Calculated properties

DFT-r2SCAN gives tetragonal La6Ge3N2 (No. 139) an intensity reflection coefficient at 450 nm of 40 %, an intensity reflection coefficient at 550 nm of 38 %, an intensity reflection coefficient at 633 nm of 41 % and an intensity reflection coefficient at 650 nm of 41 %.
DFT-r2SCAN predicts that cubic ordered Zr0.5Ti0.5Cr2 (No. 216) has an intensity reflection coefficient at 450 nm of 57 %, an intensity reflection coefficient at 550 nm of 59 %, an intensity reflection coefficient at 633 nm of 61 % and an intensity reflection coefficient at 650 nm of 61 %.
DFT-r2SCAN predicts that tetragonal ZnAgMg2Ba (No. 107) has an intensity reflection coefficient at 450 nm of 74 %, an intensity reflection coefficient at 550 nm of 69 %, an intensity reflection coefficient at 633 nm of 63 % and an intensity reflection coefficient at 650 nm of 65 %.
DFT-r2SCAN predicts that tetragonal AgCu3Ca2P4 (No. 115) has an intensity reflection coefficient at 450 nm of 36 %, an intensity reflection coefficient at 550 nm of 33 %, an intensity reflection coefficient at 633 nm of 36 % and an intensity reflection coefficient at 650 nm of 39 %.